formula & system & method & remark & mean optical permittivity \\
\hline
Lu-substituted polar orthorhombic Hf$_{0.5}$Zr$_{0.5}$O$_2$ with Lu on 18.8% of cation sites and 4.69% of the O sites vacant to compensate it & fully relaxed Hf$_{13}$Zr$_{13}$Lu$_6$O$_{61}$ supercell, one special quasi-random structure & LDA & not checked against measurements; the polar phase is strongly distorted & 5.10 \\
La-doped m-ZrO$_2$ (P21/c, 6.25% cation substitution, 1.56% of O sites vacant for charge compensation, dopants filling successive cation planes normal to the polar-phase c axis) & no external stress, supercell composition Zr$_{30}$La$_2$O$_{63}$ & LDA & not checked against measurements & 5.27 \\
tetragonal (P42/nmc) Hf0.5Zr0.5O2 with Sc on 12.5% of the cation sites and Ta on 12.5% of the cation sites & stress-free, one quasi-random Hf12Zr12Sc4Ta4O64 cell & r²SCAN & not checked against measurements; the tetragonal cell is distorted, and is tetragonal only on average & 4.88 \\
tetragonal (P42/nmc) Hf0.5Zr0.5O2 with Si on 3.12% of the cation sites and uncompensated vacancies on 3.12% of the O sites & stress-free, one quasi-random Zr16Hf15SiO62 cell & r²SCAN+rVV10 & not checked against measurements & 5.32 \\
monoclinic (P21/c) ZrO2 with Tm on 12.5% of the cation sites and compensating vacancies on 3.12% of the O sites & stress-free, one quasi-random Zr28Tm4O62 cell & r²SCAN & not checked against measurements & 4.65 \\
(Ba, Ta) co-doped monoclinic Hf$_{0.5}$Zr$_{0.5}$O$_2$ (P21/c) with 6.25% Ba and 12.5% Ta on the cation sites & fully relaxed Hf$_{13}$Zr$_{13}$Ta$_4$Ba$_2$O$_{64}$ supercell, one special quasi-random structure & r²SCAN & not checked against measurements; the monoclinic phase is strongly distorted & 4.71 \\
Ga/Nb co-doped tetragonal Hf$_{0.5}$Zr$_{0.5}$O$_2$ (P42/nmc) with 12.5% Ga and 12.5% Nb on the cation sites & fully relaxed Hf$_{12}$Zr$_{12}$Ga$_4$Nb$_4$O$_{64}$ supercell, one special quasi-random structure & PBEsol & not checked against measurements; the tetragonal cell is distorted, and is tetragonal only on average & 5.43 \\
La–Gd co-doped polar o-phase ZrO$_2$ (Pca2_1) with La on 6.25% and Gd on 6.25% of cation sites, compensated by vacancies on 3.12% of O sites & fully relaxed Zr$_{28}$La$_2$Gd$_2$O$_{62}$ supercell, one special quasi-random structure & HSE06 & not checked against measurements; the polar phase is strongly distorted & 4.56 \\